Calculated properties

monoclinic BaSb₃ (P2₁/c) by SevenNet-0 (machine-learned potential) (remark: without LO-TO splitting) → top optical phonon 126 cm⁻¹
tetragonal Y₂CoNi (P4/mmm) by DFT-HSE06 → density of states within about 0.2 eV of the Fermi level 0.462 states/eV per atom, spin polarisation near the Fermi level 25.62 %, shear modulus (Hill average) 45.05 GPa, Young's modulus (Hill average) 109.9 GPa, elastic constant C11 127.5 GPa, elastic constant C12 47.49 GPa
CdGe₅O₆, 2D slab by DFT-r2SCAN (remark: doubtful) → electron affinity 3.47 eV
monoclinic ordered Zr₀.₅Ti₀.₅SeS (P2/m), -0.75% biaxial strain in the (100) plane by HSE06+D3 → calculated band gap 0.61 eV
trigonal Eu₂H₃Cl (P3̄m1) by PBEsol+SOC → largest spin moment on one atom 6.583 μB, largest orbital moment on one atom, in size 0.112 μB
D019 MoCo₃, -3% uniaxial strain along [1-100] by DFT-PBEsol → mean transverse strain 0.855 %
cubic SnTe₂ (Fd3̄m) by PBEsol+D3(BJ) (remark: doubtful: it includes the strain energy of another functional's geometry) → energy of formation -0.05 eV per atom
rhombohedral V₃Mo₂ (R3̄m), -1.5% uniaxial strain along [11-20] by DFT-r2SCAN → volume 14.1 Å³ per atom
NbNiMo4 (Cmmm) by DFT-HSE06 → density of states within about 0.2 eV of the Fermi level 0.707 states/eV per atom, shear modulus (Hill average) 74.53 GPa, Young's modulus (Hill average) 202.6 GPa, Poisson's ratio (Hill average) 0.359, longitudinal speed of sound in a polycrystal 5.877 km/s, transverse speed of sound in a polycrystal 2.757 km/s
monoclinic ordered Zr₀.₅Ti₀.₅Te₂ (P2/m) by DFT (LDA) (remark: doubtful: the average over energy may be far from the value at the Fermi level itself, and can even change the other way) → density of states within about 0.2 eV of the Fermi level 0.359 states/eV per atom
Cd3MgSe4 (R3m) by DFT-PBEsol → volume 27.6 Å³ per atom
trigonal AuAgF₆ (P3) by DFT-r2SCAN → density 5.202 g/cm³, mean distance to the nearest neighbour 2.017 Å, lattice constant a 5.681 Å, lattice constant c 14.35 Å
tetragonal CoPd (P4/nmm) by DFT-HSE06 → calculated band gap 0.00 eV [measured: Pd0.5Co0.5 (alloy): band gap = 0 eV (metallic, no gap)]
orthorhombic CaLa₂CoBi (Imma) by DFT-r2SCAN → longest distance from Bi to its first shell of neighbours 3.806 Å
As4Te3S3 (Cm) by rev-vdW-DF2 (remark: doubtful) → hole mass (harmonic mean over directions) 0.838 m_e
tetragonal ScPb₂VO₆ (P4/mmm) by DFT (LDA) → density of states within about 0.2 eV of the Fermi level 0.069 states/eV per atom